| formula | symmetry | method | remark | E_f [eV/atom] | experimental value |
|---|---|---|---|---|---|
| orthorhombic Ca1 Ge2 Si2 Zr1 | Imm2 | PBE | - | -0.28 | - |
| Lu2Co3Al5 | Ibam | PBE | - | -0.49 | - |
| β-Ge₃N₄ | P6₃/m | MACE-MPA-0 (machine-learned potential) | - | -0.11 | Ge3N4 (phase not stated): formation enthalpy -65.3 kJ/mol (298 K) |
| rhombohedral Cu1 In2 | R3m | PBE | - | 0.12 | - |
| orthorhombic O6 Pb1 Sr1 Ti2 | Amm2 | SCAN | doubtful: it includes the strain energy of another functional's geometry | -3.06 | - |
| Zn4SeTe3 | P-4m2 | PBEsol | - | -0.45 | - |
| TaTi2VSi4 | Pmm2 | PW91 | doubtful: it includes the strain energy of another functional's geometry | -0.35 | - |
| orthorhombic Ba1 O6 Sr1 Ti2 | Pmm2 | PBE | doubtful: it includes the strain energy of another functional's geometry | -3.10 | - |